DFT results

Calculations on AuPd4Sc (No. 216) (with the lattice vectors of ErAuPd4) with HSE06 yield a calculated electronic band gap of 0.0 eV.